the reaction CH3CH2I* → CH3CHI* + H* on Ru(0001) precovered with 9.8 CO per nm² (1.02 nm² cell) was studied in r2SCAN+rVV10//rev-vdW-DF2 (remark: the same calculation in rev-vdW-DF2 missed its lab check on clean surfaces' barriers; any barrier to entering the layer is left out; further bonds break past the saddle), where its energy of the transition state relative to the gas-phase reactant equals -0.39 eV.
the SiH2Cl2* → SiH2Cl* + Cl* step on NiSi2(111) with Si termination and 8.7 Cl per nm² preadsorbed (1.15 nm² cell) was studied in r2SCAN+rVV10//rev-vdW-DF2 (remark: the same calculation in rev-vdW-DF2 missed its lab check on clean surfaces' barriers; the barrier may be too high, as the path starts above the reactants' lowest state; the surface itself rearranges; the layer rearranges into a higher form than its reference, and a lower one may exist), where its energy of the transition state relative to the gas-phase reactant equals 3.10 eV.